Within PBEsol, the band of the skeletal bend at N bonded to two C and Si (mixed with the skeletal bend at Si bonded to two C, N and O; one mode per cell) at the reacting site after the step O-H* + SiMe2(NMe2)2 → O-SiMe2(NMe2)* + HNMe2 on α-cristobalite SiO2(101) with 4.9 single silanols per nm² (1.6 nm² cell) (remark: not checked against measurements; the product may have lower forms; less sure, as it couples to atoms that were held) is found to have an infrared intensity I_⊥ (per cell, field perpendicular to the surface plane) of 63 km/mol.
the reaction RhCp(CO)2* + O* → Rh(CO)2* + cyclo[CH(O)CHCHCHCH]* on Rh(111) precovered with 10.2 O per nm² (in-plane cell area 1.57 nm²) was studied in harmonic transition-state theory on optB88-vdW//rev-vdW-DF2 (remark: the same calculation in rev-vdW-DF2 missed its lab check on clean surfaces' barriers; the barrier may be far too high, as the path may not begin at the reactant's lowest pose; the layer rearranges into a higher form than its reference, and a lower one may exist; the barrier may be too low, as DFT didn't follow the whole path; only an estimate, as no saddle converged; may be too fast, as any rise to the separated fragments isn't counted), where its base-10 logarithm of the per-site forward rate constant in s⁻¹ at 200 °C and unit coverages equals -16.7, its base-10 logarithm of the per-site forward rate constant in s⁻¹ at 300 °C and unit coverages equals -11.3 and its base-10 logarithm of the per-site forward rate constant in s⁻¹ at 400 °C and unit coverages equals -7.5.
An O atom (bonded to 1 In and 2 Ga; 3.38 Å from the defect) at interstitial H (charge +1; as a hydroxyl; nearest metals In at 2.6 Å, In at 2.7 Å, In at 2.8 Å, Ga at 2.9 Å and In at 3.5 Å) in a-In-Ga-O (cation ratio In:Ga = 3:1) was studied in r²SCAN (remark: not checked against measurements; a learned potential made the glass; without the cell's charged background, about 0.2 eV higher per unit of positive charge; with the core hole its sign may differ), where its initial-state chemical shift of the O 1s binding energy from its mean in the defect-free film equals 0.15 eV and its O 1s binding energy shift in the initial-state approximation, relative to the same atom without the defect equals 0.04 eV.
Within r2SCAN-D4//PBE0-D3(BJ), the gas-phase reaction TiCl2(OiPr)2 → TiCl2(OiPr) + OiPr (remark: not checked against measurements) is found to have an enthalpy of bond dissociation at 298 K of 410.3 kJ mol⁻¹.
the reaction AlCpCl2* → AlCl2* + (Cp)* on Al/Ir-terminated IrAl(110) was studied in harmonic transition-state theory on RPBE//rev-vdW-DF2, where its lg(k_fwd/s⁻¹) at 200 °C equals 6.2, its lg(k_fwd/s⁻¹) at 300 °C equals 7.7, its lg(k_fwd/s⁻¹) at 400 °C equals 8.7, its log10 of the reverse rate constant in s⁻¹ at 300 °C, per site at unit coverages equals 5.1 and its log₁₀ of the surface reaction probability per collision from the gas phase at 300 °C equals -0.5.
Within r2SCAN+rVV10, the reaction Si3H8(g) + H* → SiH3* + Si2H6(g) (exchange with a surface group; the molecule's Si atom gives one of its own H atoms to the leaving group, and takes the surface's) at a surface Si atom on H/Si(001)-(2×1) with ε∥ = −3.0% (A = 2.22 nm² per surface cell) is found to have a length of the newly formed Si-Si bond in the product of 2.33 Å and a Si-H bond length of the newly formed bond in the product of 1.49 Å.
Within PBEsol on r2SCAN+rVV10 geometries, Ruddlesden-Popper Sr2TiO4 ((001) film clamped to the lattice of SrMoO3, space group Fmm2, the ideal Ruddlesden-Popper cell's axes a ≤ b) (remark: this method missed its lab check) is found to have a high-frequency dielectric constant along a of 5.04, an optical dielectric constant along the b axis of 5.04 and a high-frequency relative permittivity parallel to the c axis of 4.83.
gaseous Co(CO)4 (name: tetracarbonylcobalt) was studied in PBE0-D3(BJ)//ωB97X-D3(BJ) (remark: not checked against measurements; the double hybrid and the other functionals disagree), where its vertical EA equals 1.84 eV, its adiabatic electron affinity EA_ad equals 2.54 eV and its vertical detachment energy of the anion equals 3.11 eV.
Within CCSD(T)//ωB97X-D3(BJ), the gas-phase dissociative electron attachment e⁻ + InH2Me → InHMe + H⁻ (remark: not checked against measurements) is found to have a thermodynamic energy threshold E_thr at 0 K of 2.31 eV.
An O atom (bonded to 1 In and 3 Zn; 3.23 Å from the defect) at an O vacancy (charge 0; the missing O was bonded to 1 In and 3 Zn; nearest metals In at 1.3 Å, Zn at 1.7 Å, Zn at 2.4 Å, Zn at 2.6 Å and Zn at 3.5 Å) in a-In-Zn-O (cation ratio In:Zn = 1:2) was studied in LAK on r2SCAN geometries (remark: such values missed their lab check; a learned potential made the glass), where its ¹⁷O NMR quadrupolar coupling parameter C_Q equals -2.88 MHz.
An O atom (bonded to 2 Ga and 2 Zn; 3.04 Å from the defect) at interstitial H (charge +1; as a hydroxyl; nearest metals Zn at 2.5 Å, Zn at 2.6 Å, In at 2.7 Å, Zn at 2.9 Å and Zn at 3.0 Å) in a-InGaZnO₄ obtained at a quenching rate of 3 K ps⁻¹ was studied in HSE06 on r2SCAN geometries (remark: such values missed their lab check; a learned potential made the glass), where its ¹⁷O NMR quadrupolar coupling parameter C_Q equals 3.13 MHz.
atomic Cl adsorbed on β-Si₃N₄(0001) with 6.0 OH and 6.0 NH per nm² (adsorbate surface density 0.67 × 10¹⁸ m⁻²) was studied in r2SCAN+rVV10 (remark: a self-trapped state could be lower; the gap nearly closes, so it's sensitive to the cell and method; the surface is metastable, as it has a lower form), where its nonlocal dispersion contribution to the adsorption energy equals -0.13 eV, its change in vibrational zero-point energy (ZPE) due to adsorption equals 0.03 eV and its largest harmonic wavenumber of the adsorbed species equals 150 cm-1.
Within ωB97X-D3(BJ), the product complex of the gas-phase reaction CoCp(CO)2 + Si(NH2)4 → Co(NHSi(NH2)3)(CO)2 + CpH (singlet; second reactant: a molecular model of an amino group; surface modeled: silicon nitride) is found to have a distance between the H and C atoms that become bonded in the reaction of 1.11 Å and a MBO of the H–C bond that forms in the reaction of 0.89.
Interstitial Si in Pt2Si (I4/mmm) was studied in r²SCAN (remark: this method missed its lab check on diffusion in compounds), where its migration barrier perpendicular to the c axis equals 1.15 eV and its activation energy for diffusion in the basal plane (formation + migration), stoichiometric crystal at 300 °C equals 4.26 eV.
The reaction Ru(EtCp)2 → Ru(EtCp)* + EtCp* (Ru(EtCp)2 = bis(ethylcyclopentadienyl)ruthenium) on amorphous HfO₂ surface bearing 6.7 OH groups per nm² (A = 1.19 nm² per cell) was studied in optB88-vdW//r2SCAN+rVV10 (remark: r2SCAN+rVV10 missed its lab check on barriers; one patch of a glass that a learned potential made; the saddle may be that of another motion), where its E_TS − E(separated reactants) equals 1.61 eV.
A Br atom (in Br2Sn; bonded to Sn, and to 3 Cu of the surface; one of 2 alike) of reacted SnBr4 (split into Br2Sn (on Cu) and 2 × Br (on Cu)) on bare Cu(111) (coverage 1.14 per nm²) was studied in RPBE ΔSCF on r2SCAN+rVV10 geometries (remark: not checked against measurements; other products may be lower), where its Br 3d5/2 XPS chemical shift referenced to Br bonded to Sn in the free SnBr₄ molecule after addition of the adsorbate-free surface's work function equals -2.54 eV.
Within PBEsol, perovskite SrTiO₃ with 2 Ti replaced by Sn in a supercell of 8 formula units (one quasi-random cell, stress-free, space group Cc, pseudocubic axes a ≤ b ≤ c, single domain at 0 K and fixed strain) (remark: the same calculation in r2SCAN+rVV10 missed its lab check; seems to include a switch that may be irreversible; the cell is polar, so this may be a frozen ferroelectric's response; omits the quantum motion that keeps real SrTiO3 non-polar) is found to have a c-axis relative permittivity between −1 and +1 MV/cm of 139, a polarization change ΔP from 0 to 1 MV/cm along the stiffer of the ±c directions of 8.71 μC/cm², a W_st at 1 MV/cm (along c, stiffer sense) of 3.33 J/cm³, a P_ind (1 MV/cm, c axis, softer polarity) of 15.65 μC/cm² and an electrostatic energy density stored under a field of 1 MV/cm applied in the softer sense of the c axis of 3.39 J/cm³.
Al(CH3CH(CH2)CH3)2(Me-amd) adsorbed on Al-terminated θ-CuAl2(001) (Me-amd: N,N'-dimethylacetamidinate) was studied in r2SCAN+rVV10//rev-vdW-DF2 (remark: the same calculation in rev-vdW-DF2 missed its lab check on binding energies), where its adsorption Gibbs free energy ΔG_ads(T, p) at T = 200 °C and p = 10 Pa, harmonic approximation equals -0.34 eV, its adsorption Gibbs free energy ΔG_ads(T, p) at T = 300 °C and p = 10 Pa, harmonic approximation equals 0.03 eV and its adsorption Gibbs free energy ΔG_ads(T, p) at T = 400 °C and p = 10 Pa, harmonic approximation equals 0.39 eV.
Al(CH₃)BrCl(a) → Al(CH₃)Cl(a) + Br(a) on Al₃Sc(111)-Al/Sc was studied in harmonic transition-state theory on r2SCAN+rVV10//rev-vdW-DF2 (remark: the same calculation in rev-vdW-DF2 missed its lab check on barriers), where its lg(k_fwd/s⁻¹) at 200 °C equals 10.9, its lg(k_fwd/s⁻¹) at 300 °C equals 11.1, its lg(k_fwd/s⁻¹) at 400 °C equals 11.3, its log10 of the reverse rate constant in s⁻¹ at 300 °C, per site at unit coverages equals 9.0 and its log₁₀ of the surface reaction probability per collision from the gas phase at 300 °C equals 0.0.
Within r2SCAN-D4//PBE0-D3(BJ), the gas-phase reaction Si(nBu)F3 → SiHF3 + C4H8 (C4H8: 1-butene) (remark: not checked against measurements) is found to have a Δ‡H at 298 K (one step) of 308.1 kJ mol⁻¹.
rs-Al₀.₈₃Sc₀.₁₇N with 16.7 cation% In (zero stress, one Al₃₂Sc₈In₈N₄₈ special quasirandom structure (SQS)) was studied in r2SCAN+rVV10 (remark: not checked against measurements), where its cell length a equals 4.244 Å.
SiH₃N(CH₃)₂ adsorbed on the CH₂CHCH₂-precovered (1.7 nm⁻²), Ni/Si-terminated NiSi(111) surface (in-plane cell area 1.16 nm²) was studied in rev-vdW-DF2 (remark: an adsorbed state may be short-lived), where its longest Si-H bond length in the adsorbate equals 1.80 Å.
The In_Be defect in wurtzite BeO (direction-averaged, defect charge +1, carrier-phonon scattering not included) was studied in r2SCAN + T-matrix and Boltzmann transport (remark: this method missed its lab check on dopants that give free carriers; the defect's scattering is probably a little low), where its defect concentration n_d that lowers κ_L by 10% at 300 K equals 4.7e+18 cm⁻³ and its defect concentration n_d that lowers κ_L by 50% at 300 K equals 6.5e+19 cm⁻³.
A C atom (in C4HF6; bonded to F and 2 C) of reacted hexafluorobutadiene (turned into C4HF6 (with H from the slab, on Ru)) on Ru(0001) slab with H adatoms in threefold fcc sites at full monolayer coverage (adsorbed at a surface density of 0.99 × 10¹⁴ per cm²) was studied in RPBE ΔSCF on r2SCAN+rVV10 geometries (remark: not checked against measurements; other products may be lower), where its core-level C 1s binding-energy shift (relative to C bonded to 2 C and F in gaseous C4F6, after adding the adsorbate-free surface's work function) equals -2.48 eV.
Sr on C's site in 3C-SiC (F-43m) (charge +4, no free-carrier scattering, 1e20 defects/cm³) was studied in r2SCAN + T-matrix and Boltzmann transport (remark: this method missed its lab check on dopants that give free carriers; rough, as an atom is too loosely held to be harmonic), where its κ_lat at 300 K with the defects modeled as pure mass disorder equals 219 W m-1 K-1.
An In atom (neighbours O at 2.08, 2.09, 2.16 and 2.22 Å; nearest metal Ga at 2.95 Å; 2.04 Å from the defect) with the most spin in its sphere at an O vacancy (charge +1; the missing O was bonded to 3 In; nearest metals In at 2.0 Å, In at 2.1 Å, In at 2.5 Å, Zn at 3.4 Å and Ga at 3.5 Å) in amorphous In-Ga-Zn oxide (In:Ga:Zn = 2:3:1) was studied in HSE06 on r2SCAN geometries (remark: not checked against measurements; a learned potential made the glass; this method's Ga and In couplings were 30 to 70% too small in two measured radicals; the isotropic part lacks core polarization; this form is never the stable one in HSE06), where its a_iso(¹¹⁵In) equals 2697 MHz, its principal hyperfine parameter A_ii of ¹¹⁵In (smallest in magnitude) equals 2630 MHz, its ¹¹⁵In hyperfine coupling tensor principal component (intermediate in magnitude) equals 2632 MHz and its largest-magnitude eigenvalue of the In-115 hyperfine matrix equals 2831 MHz.
perovskite BaSnO3 (stress-free, space group I4/mcm, pseudocubic axes a ≤ b ≤ c, single domain at 0 K and fixed strain) was studied in PBEsol (remark: not checked against measurements; its symmetry isn't settled; the gap is narrow, which makes responses unsure), where its large-signal permittivity along b over ±1 MV/cm equals 21.4, its P_ind along b at 1 MV/cm equals 1.81 μC/cm² and its energy storage density at 1 MV/cm along b equals 0.90 J/cm³.
Ti at the coincidence-site-lattice interface Ru(0001)/β-Si₃N₄(0001) (1 solute per 1.58 nm², 25:3 surface unit cell match, twist angle 30°, Si₃N₄ strain 2.6% and 2.6%) was studied in PBEsol (remark: the same calculation in r2SCAN missed its lab check; an idealized interface, with no sites tried inside the Si3N4; includes a transfer of charge that parted faces wouldn't have), where its ΔW_sep per solute atom (Rice-Wang), solute on the Si₃N₄ fracture surface, negative for embrittlement equals 0.91 eV.
Within B3LYP-D4/C-PCM with no outer waters, the [Ru(C₃H₄N₂)(H₂O)₅]²⁺ complex in water (octahedral, singlet, ligand bound by 1 ring N, protonated at ring N; ligand, in any protonation state: imidazole) is found to have a distance from the Ru center to the ligand's coordinated ring nitrogen of 2.039 Å, a shortest Ru–OH2 bond length of 2.138 Å and a longest Ru–O(H2O) bond of 2.187 Å.
an isolated pair of neutral Be and Ba atoms (lowest electronic state found, relative to the separate atoms) was studied in scalar-relativistic r2SCAN (remark: not checked against measurements), where its pair interaction energy at an interatomic distance of 0.4 Å equals 908.4 eV, its pair interaction energy at an interatomic distance of 0.45 Å equals 678.9 eV, its pair interaction energy at an interatomic distance of 0.5 Å equals 515.4 eV, its pair interaction energy at an interatomic distance of 0.6 Å equals 306.0 eV, its pair interaction energy at an interatomic distance of 0.7 Å equals 189.8 eV and its pair interaction energy at an interatomic distance of 0.8 Å equals 123.9 eV.
the reaction Pt(CH3)(Cp)* → Pt(CH3)* + (Cp)* on Si-terminated PtSi(011) (axes b < a < c) was studied in harmonic transition-state theory on r2SCAN+rVV10//rev-vdW-DF2 (remark: the same calculation in rev-vdW-DF2 missed its lab check on barriers), where its log10 of the reverse rate constant in s⁻¹ at 300 °C, per site at unit coverages equals 5.9.
the gas-phase DI channel e⁻ + WHF₃ → 2e⁻ + WHF₂⁺ + F was studied in B2GP-PLYP-D3(BJ)//ωB97X-D3(BJ) (remark: not checked against measurements), where its thermodynamic energy threshold E_thr at 0 K equals 13.73 eV.